Simulation summary

Formula & Symmetry & System & Method & Remark & Result \\
\hline
InGa$_{3}$Al$_{2}$P$_{6}$ & Cm & - & PET-OMAD-S (machine-learned potential) & - & shear modulus (Hill average) 39.73 GPa; Young's modulus (Hill average) 101.7 GPa; Poisson's ratio (Hill average) 0.280; Vickers hardness (empirical estimate) 5.999 GPa; longitudinal speed of sound in a polycrystal 5.928 km/s; transverse speed of sound in a polycrystal 3.275 km/s \\
HfTaNi$_{4}$Si$_{4}$ & Cmmm & at 5 GPa & PET-OMAD-S (machine-learned potential) & without LO-TO splitting & highest zone-center phonon 567 cm-1 \\